[r²SCAN molecular dynamics] OH-passivated Si(111) surface with every top Si atom bonded to one OH, one impact of a neutral 25 eV Ar atom, incident along the normal, aimed at a point 0.1 Å from the highest Si atom, on a line that passes 0.70 Å from H 2.1 Å above the top and 0.18 Å from O 1.7 Å above the top, slab at 0 K (remark: one trajectory, not a mean): kinetic energy of the atoms that stay (at the run's end, after 349 fs) = 4.02 eV, gain in potential energy (at the run's end, after 349 fs) = 11.49 eV, energy carried off by the damping that stands for the surrounding solid (at the run's end, after 349 fs) = 9.41 eV